Li3SnV4O12 (P1, no. 1) / r²SCAN+U / mean Bader charge (Li): 0.91 e / mean Bader charge (Sn): 2.54 e / mean Bader charge (V): 2.23 e / mean Bader charge (O): -1.18 e
C6H18Cl4CoN2 (P-1, no. 2) / r²SCAN+rVV10 shifted to the HSE06 gap / refractive index at 589 nm (nearly perpendicular to the ac plane): 1.57 / refractive index at 589 nm (at 21° from a): 1.58 / refractive index at 589 nm (at 23° from c): 1.59
Y6GaBi2 (P-62m, no. 189) / r²SCAN+rVV10 / net spin moment (with spin-orbit coupling): 6.02 μB per formula unit
YTaRh2Sb2 (Pmn21) / r²SCAN + spin-orbit coupling / valence spin splitting: 13 meV / valence spin splitting coefficient α: 0.13 eV Å / conduction spin splitting: 69 meV / conduction spin splitting coefficient α: 0.59 eV Å
BaRh3Cu2 (P6/mmm, no. 191) / r²SCAN / width of hyperbolic range: 0.00 eV / mean interband ε2 from 800 to 2500 nm: 50
Sc3CuGa3 (C2/m, no. 12) / r²SCAN / states at the Fermi level: 0.63 per eV per atom
Mg2Pd3Ag (P4/mmm) / r²SCAN / states at the Fermi level per eV per atom of its element (Pd 4d): 0.12 / states at the Fermi level per eV per atom of its element (Ag 4d): 0.048
Hf4MnIn3 (P4/mmm, no. 123) / r²SCAN / states at the Fermi level: 0.54 per eV per atom
Sc6GeAs2Se3 (C2/m, no. 12) / r²SCAN / mean interband ε2 from 800 to 2500 nm: 3.4
Y2Ti4In3C3 (C2/c, no. 15) / r²SCAN / field gradient Vzz (Y): 4.18 ×10²¹ V/m² / field gradient's asymmetry (Y): 0.31
CaLa2MgFe (P4/mmm, no. 123) / r²SCAN / plasma frequency: 1.77 eV / rms Fermi velocity: 2.60 ×10⁵ m/s / resistivity times mean free path: 44.3 ×10⁻¹⁶ Ω m² / lowest plasma frequency: 1.42 eV / highest plasma frequency: 1.92 eV / resistivity times mean free path along best axis: 38.9 ×10⁻¹⁶ Ω m²
Ni5P4 (P63mc, no. 186) / r²SCAN / interband ε2 (3 eV): 13 / interband ε2 (5 eV): 9.9